First-principles data

La3Gd5O12 [I212121], (011) surface, ending in GdO2 over O and 2 La, from the bulk band edges by HSE06 -> VBM depth below vacuum 5.3 eV
Sr4Hf2.714Ti0.286O10 [I4/mmm], random alloy by HSE06 -> computed band gap with SOC 4.73 eV, computed smallest valence-to-conduction band separation at the same k-point 4.96 eV, computed band-gap bowing 4.10 eV
cubic barium fluoride(1 1 1) slab [Fm$\bar{3}$m, no. 225], F termination above Ba by r2SCAN -> offset of occupied surface levels above the VB edge 0.27 eV, isotropic surface stress f (tensile positive) 0.8 N/m
YCuS$_2$(1 0 0) slab [Pnma, no. 62], CuS termination above Y, from the bulk band edges by HSE06 -> electron affinity (EA) 4.1 eV
In$_4$(P$_2$S$_6$)$_3$ [P2$_1$/c, no. 14] by r2SCAN+rVV10 -> computed monolayer energy gap 2.14 eV
MgBeSe2 [I-42d], Li on Be's site, in the growth that favours it most by r2SCAN with HSE06 band edges (remark: further charges may be stable) -> defect formation energy at the valence band maximum (q = +1) 1.22 eV, defect formation energy at the valence band maximum (q = 0) 0.99 eV, defect formation energy at the valence band maximum (q = -1) 1.80 eV
Mg$_4$ZnSe$_5$ [R3m, no. 160], H$_{\mathrm{i}}$ by HSE06 -> (+1/-1) level relative to the valence band maximum 1.69 eV, (+1/-1) level's depth below the conduction band minimum 1.36 eV
thoreaulite (SnTa$_2$O$_6$), Ti$_{\mathrm{Ta}}$ by r2SCAN with HSE06 band edges (remark: further charges may be stable) -> (-1/-2) level relative to the valence band maximum 2.48 eV, (-1/-2) level's depth below the conduction band minimum 0.55 eV
LiBS$_2$O$_8$(0 2 1) slab [Pc, no. 7], 2 O (out of 3 O) termination above a half-occupied layer of O and O, from the bulk band edges by r2SCAN -> electron affinity (EA) 2.1 eV
CuMg$_2$InS$_4$ [I$\bar{4}$2m, no. 121], V$_{\mathrm{S}}^{×}$, S-rich limit by r2SCAN -> formation energy E$_f$ 3.2 eV
rutile tin dioxide, nearest-neighbor Al$_{\mathrm{Sn}}$–N$_{\mathrm{O}}$ pair by HSE06 (remark: Al_Sn–N_O(+3) has rearranged away from the named sites; N_O(+4) may not be converged; the host may rearrange around N_O(+4)) -> association energy (positive means attraction) for (Al$_{\mathrm{Sn}}$-N$_{\mathrm{O}}$)$^{•••}$ formed from Al$_{\mathrm{Sn}}$′ + N$_{\mathrm{O}}^{••••}$ 4.01 eV
AgCr$_2$S$_4$(1 1 1) slab [Fd$\bar{3}$m, no. 227], Cr termination above Ag and, on the other side, Ag termination above 3 S by r2SCAN -> average surface energy 0.87 J/m2, directionally averaged mean tensile surface stress f -0.3 N/m
zinc-blende GaAs [F-43m], Ga on As's site next to interstitial Li by HSE06 (remark: shallow levels aren't counted) -> highest stable charge state q$_{max}$ 1 e, most negative stable charge state -1 e
Au$_3$ScO$_6$ [P$\bar{1}$, no. 2], O$_{\mathrm{i}}$ by r2SCAN with HSE06 band edges (remark: further charges may be stable) -> zero-phonon transition energy for hole capture by the q = -1 defect 2.08 eV, lattice reorganization energy λ (h⁺ capture, initial q = -1) 1.51 eV
D024 ZrPd3 [P63/mmc], dilute Mo solute by r2SCAN (remark: it replaces Zr) -> dissolution enthalpy under solute-saturated conditions 0.84 eV, ΔV on adding the solute -3.1 Å³ per solute atom, μ$_{solute}$ 1.7 Bohr magnetons
Cu$_3$GaAl$_2$Se$_6$ [C2, no. 5], Si$_{\mathrm{Al}}$, Wyckoff 2a (0, 0.5, 0), at the chemical potential limit that most favors the defect by r2SCAN with HSE06 band edges (remark: further charges may be stable) -> defect formation energy at the valence band maximum (q = +1) -0.28 eV, defect formation energy at the valence band maximum (q = 0) 1.54 eV, defect formation energy at the valence band maximum (q = -1) 3.21 eV